Calculated properties

According to LAK ΔSCF on r2SCAN geometries, a Ga atom (with a share of the trapped electrons; neighbours O at 1.82, 1.92 and 2.02 Å; nearest metal Ga at 2.56 Å; 1.54 Å from the defect) at an O vacancy (charge 0; the missing O was bonded to 3 Ga; nearest metals Ga at 1.5 Å, Ga at 1.8 Å, Ga at 2.4 Å, Ga at 2.9 Å and In at 3.6 Å) in amorphous In-Ga oxide (In:Ga = 1:5) (remark: not checked against measurements; a learned potential made the glass) has a core-level Ga 2p binding-energy shift (relative to its element's mean in the defect-free film) of -0.51 eV.
At the r2SCAN ΔSCF level, a Ga atom (neighbours O at 1.83, 1.83, 1.83 and 1.89 Å; nearest metal Zn at 2.73 Å; 3.57 Å from the defect) at interstitial H (charge +1; as a hydroxyl; nearest metals Ga at 2.2 Å, Ga at 2.4 Å, Ga at 2.6 Å, Ga at 3.1 Å and Zn at 3.3 Å) in amorphous Ga-Zn oxide (Ga:Zn = 2:1) (remark: not checked against measurements; a learned potential made the glass; without the cell's charged background, about 0.2 eV higher per unit of positive charge) shows a core-level Ga 2p binding-energy shift (relative to its element's mean in the defect-free film) of -0.12 eV.
At the HSE06 ΔSCF on r2SCAN geometries level, a Ga atom (with a share of the trapped electrons; neighbours O at 1.95, 1.97 and 1.98 Å; nearest metal Ga at 2.47 Å; 2.58 Å from the defect) at interstitial H (charge -1; as a hydroxyl; nearest metals Ga at 2.4 Å, Ga at 2.4 Å, Ga at 2.6 Å, Ga at 2.6 Å and Ga at 2.6 Å) in amorphous form of Ga$_{2}$O$_{3}$ (remark: not checked against measurements; a learned potential made the glass; metals trap two of the electrons; includes a lasting rearrangement of the glass; without the cell's charged background, about 0.2 eV higher per unit of positive charge) shows a core-level Ga 2p binding-energy shift (relative to its element's mean in the defect-free film) of -0.48 eV.